Computed values

compound, symmetry, case, functional, remark, theoretical band-gap energy at an unrelaxed cleavage opening of 0.15 Å [eV], theoretical band-gap energy at an unrelaxed cleavage opening of 0.3 Å [eV], theoretical band-gap energy at an unrelaxed cleavage opening of 0.45 Å [eV], theoretical band-gap energy at an unrelaxed cleavage opening of 0.6 Å [eV], theoretical band-gap energy at an unrelaxed cleavage opening of 0.8 Å [eV], theoretical band-gap energy at an unrelaxed cleavage opening of 1.05 Å [eV]
Ge, Fd-3m, "cleavage on the (100) plane, cut between atomic planes 1.42 Å apart", r²SCAN, on a k-mesh that may miss the band edges, 0.14, 0.06, 0.00, 0.00, 0.00, 0.00